We ran RPBE//rev-vdW-DF2 on Ru(acac)3 on Ru(0001) precovered with 12.6 × 10¹⁴ Si atoms/cm² (1.59 nm² cell, acac: acetylacetonate) (remark: the same calculation in rev-vdW-DF2 missed its lab check on clean surfaces; the surface itself rearranges; an adsorbed state may be short-lived; the layer has a lower arrangement that the search missed; the search may have missed a lower arrangement of the layer; it binds differently on the clean surface) and found that its adsorption energy penalty vs. the clean surface (positive = weaker binding) is -0.65 eV.

When MoCl on Si-precovered Mo(321) (16.2 Si/nm²) (in-plane cell area 1.11 nm²) is calculated with r2SCAN+rVV10//rev-vdW-DF2 (remark: the same calculation in rev-vdW-DF2 missed its lab check on clean surfaces; an adsorbed state may be short-lived), the adsorption energy penalty vs. the clean surface (positive = weaker binding) is 0.55 eV.

When Rh(CH3NC(CH3)NCH2)(CO)2 adsorbed on Rh(111) precovered with 23.5 B per nm² (in-plane cell area 1.57 nm²) is calculated with optB88-vdW//rev-vdW-DF2 (remark: the same calculation in rev-vdW-DF2 missed its lab check on clean surfaces; the surface itself rearranges; the layer rearranges into a lower form than its reference; an adsorbed state may be short-lived; a bond is so stretched that an adsorbate may be little more than its pieces; a ligand is bound by another atom than usual; the search may have missed a lower arrangement of the layer; it binds differently on the clean surface), the adsorption energy penalty vs. the clean surface (positive = weaker binding) is -0.05 eV.

When Al(C2H5)3 adsorbed on Al-terminated θ-CuAl2(001) precovered with 1.1 dmap per nm² (1.83 nm² cell, dmap: 1-dimethylamino-2-propoxide) is calculated with rev-vdW-DF2 (remark: this method missed its lab check on clean surfaces; it may split as it lands; the clean surface's cell may differ in width), the adsorption energy penalty vs. the clean surface (positive = weaker binding) is -0.08 eV.